Formula, Theory, Remark, Minimum Nb-Nb distance [angstrom]
Σ25 (534)[11-2] symmetric tilt grain boundary in bcc Nb, r2SCAN, may depend on the cell's size, 2.52